Simulation summary

Within DFT-r2SCAN, Sr2Pt4AgBi3 [P-4m2] is found to have a computed band gap Eg of 0.00 eV.
Within r2SCAN+SOC, Cd3Sn2Se2Te3 [C2/m] (biaxial ε∥ = -0.75%, (001) plane) is found to have a computed band gap Eg of 0.00 eV.
Within DFT-HSE06, Ga6P3AsSb2 [P3m1] is found to have a computed band gap Eg of 0.37 eV.
VRh3 [P63/mmc] was studied in mBEEF, where its computed band gap Eg equals 0.00 eV.
Mg4Mo3WN8 [Imm2] was studied in DFT-HSE06, where its computed band gap Eg equals 1.19 eV.
Within DFT-r2SCAN, HfTi2PdNi3P4 [Pm] (at 2 GPa) is found to have a computed band gap Eg of 0.00 eV.
Within optB86b-vdW, Ti3Sn [Cmcm] (at 12 GPa) is found to have a computed band gap Eg of 0.00 eV.
CaMgO4 [P21/c] was studied in TM, where its computed band gap Eg equals 3.84 eV.
Rb2TeCl4Br2 [I4/mmm] (+1.6% uniaxial strain along [110], other dimensions held) was studied in RS-DDH, where its computed band gap Eg equals 3.91 eV.
Within DFT-HSE06, Mg3Pb4S7 [R-3m] (sheared by +1.5% between the [1-100] and [0001] axes) is found to have a computed band gap Eg of 0.40 eV.
Within N12-SX, Ga2InPAs2 [P3m1] (under biaxial strain of +3% in the (0001) plane, other dimensions fixed) is found to have a computed band gap Eg of 0.78 eV.
MgSiB4 [P6/mmm] (cell parameters taken from MgAlB4) was studied in DFT-HSE06, where its computed band gap Eg equals 0.00 eV.